clean Cu(111) surface, surface Cu atom (bonded to H and 9 Cu; level with the adsorbate-free surface's top heavy atom; one of 2 alike) beside reacted AlH3(NEtMe2) (split into C4H13AlN (on Cu) and H (on Cu)), adsorbed at an areal density of 1.14/nm² / r2SCAN on r2SCAN+rVV10 geometries (remark: other products may be lower) / Bader charge on Cu in the ground state 0.07 e / Cu Bader charge (core-hole state, incl. hole charge) 0.56 e / range of initial-state Cu 2p3/2 core-level shifts among like atoms (max − min) 0.08 eV